Simulation summary

non-crystalline Al2O3 with 7.2 surface OH groups per square nanometer, reaction C3H9OSi* + H2O → C3H10OSi + OH* at a full inhibitor layer of (dimethylamino)trimethylsilane (bound by SiMe3(NMe2) + H* → SiC3H9* + C2H7N; 2.7 per nm²), 1.11 nm² supercell; HSE06-D3(BJ)//r²SCAN+rVV10 (remark: r2SCAN+rVV10 missed its lab check on layers' densities and losses; one patch of a glass that a learned potential made; other bonds change too; the slab has a lower form); reaction energy (from the separated reactants to the adsorbed products) -0.09 eV; reaction energy (from the separated reactants to the separated products) 0.81 eV; desorption energy of the gaseous product 0.90 eV
reaction Al(N(CH3)2)(CH3)2* → Al(N(CH3)2)(CH3)* + CH3* on Mo(110); rev-vdW-DF2 (remark: this method puts whole depositions too far uphill); reaction energy (each species adsorbed separately) -0.50 eV
direct dissociation of SiC* to adsorbed C and adsorbed Si over Ru(0001); rev-vdW-DF2 (remark: not checked against measurements); reaction energy (each species adsorbed separately) -0.31 eV
dissociation of adsorbed cyclo[CH2CH2CHCHCH] into adsorbed CpH and H on the Al/Ni-terminated NiAl(110) surface; r²SCAN+rVV10//rev-vdW-DF2 (remark: not checked against measurements); reaction energy (each species adsorbed separately) -0.17 eV